We ran r2SCAN meta-GGA on Zr$_4$PdPt (#124) and found that its volume per atom is 20.2 Å³ per atom.